HSEsol predicts that Be3HgMgTe6Zn (space group Cm) has a mh* (harmonic average over directions) of 0.391 mₑ. HSE06 hybrid DFT predicts that Cu2S3Si (space group Cmc21) has a mh* (harmonic average over directions) of 0.733 mₑ. r2SCAN meta-GGA predicts that Au2HgSSiTe3 (space group Cm) has a mh* (harmonic average over directions) of 0.187 mₑ. MS1 gives AgSbSe3Sr (space group P21/m) a mh* (harmonic average over directions) of 0.859 mₑ. r2SCAN+D3(BJ) gives Mo4S5Se5W (space group Cm) a mh* (harmonic average over directions) of 0.805 mₑ. DFT-LDA gives gallium fluoride (space group R-3m) (remark: doubtful) a mh* (harmonic average over directions) of 2.379 mₑ. SCAN gives AgLi2S3SeV (space group Cm) (remark: doubtful) a mh* (harmonic average over directions) of 1.378 mₑ. r2SCAN+SOC predicts that ordered Hg0.4Zn0.6Se (space group Imm2) has a mh* (harmonic average over directions) of 0.136 mₑ. r2SCAN meta-GGA gives BiCl6Li2Rb (space group R-3) a mh* (harmonic average over directions) of 3.725 mₑ, a GH of 7.65 GPa, an E_Hill of 19.67 GPa, an elastic stiffness coefficient c11 of 32.68 GPa and an elastic stiffness coefficient c12 of 11.02 GPa. DFT-LDA gives Al4Se5S (space group Cm) a mh* (harmonic average over directions) of 0.593 mₑ and an enthalpy of mixing ΔH_mix from the Cmc21 end members Al2S3 and Al2Se3 of 8.210 meV per atom. r2SCAN meta-GGA predicts that Cl4F2KRb (space group P4/mmm) (remark: doubtful) has a mh* (harmonic average over directions) of 2.278 mₑ. DFT-LDA gives lanthanum scandate (space group P21/m) (remark: doubtful) a mh* (harmonic average over directions) of 2.018 mₑ. r2SCAN meta-GGA gives BeMgO4Zn2 (space group I-42m) a mh* (harmonic average over directions) of 0.927 mₑ. r2SCAN meta-GGA gives H4Mg4P3Ra4Sb (space group P3m1) (remark: doubtful) a mh* (harmonic average over directions) of 1.100 mₑ. r2SCAN+SOC gives BeTe2Zn (space group I-42d) a mh* (harmonic average over directions) of 0.248 mₑ. r2SCAN-L gives GeNaP (space group P63mc) a mh* (harmonic average over directions) of 0.476 mₑ. r2SCAN+D3(BJ) gives S8Sn3Ti (space group P2/m) a mh* (harmonic average over directions) of 0.880 mₑ. DFT (PBEsol) gives ordered K1.25Li0.75O (space group P-43m) (remark: doubtful) a mh* (harmonic average over directions) of 6.631 mₑ. r2SCAN+D3(BJ) predicts that a nanosheet of ordered SnS0.4Se1.6 (space group C2/m) (1 layer) has a mh* (harmonic average over directions) of 0.404 mₑ. WC gives InAl4P3Sb2 (space group R3m) a mh* (harmonic average over directions) of 0.227 mₑ. TM predicts that ordered Ba0.5Ca0.5Te (space group R-3m) has a mh* (harmonic average over directions) of 0.377 mₑ. DFT (PBEsol) gives ordered Ba0.75Sr0.25O (space group Amm2) a mh* (harmonic average over directions) of 1.924 mₑ and a frequency of the highest optical mode at Γ in the computed cell of 404.5 cm-1. HSEsol+SOC predicts that Bi2VSbO8 (space group I-4) has a mh* (harmonic average over directions) of 1.192 mₑ, a GH of 27.79 GPa, an E_Hill of 78.30 GPa, a frequency of the highest optical mode at Γ in the computed cell of 835.9 cm-1, a VRH Poisson's ratio of 0.409 and a vL (polycrystal) of 4.822 km/s. Measurements on ZnTe (zincblende, F-43m) find a hole mass of 0.65 m_e. r2SCAN+D3(BJ) predicts that zinc telluride (space group R-3m) has a mh* (harmonic average over directions) of 0.366 mₑ.